Computed values

Calculations on Sn(SO4)2 (space group P-3) with r2SCAN+rVV10 yield a magnetization M of 0.0 Bohr magnetons per atom.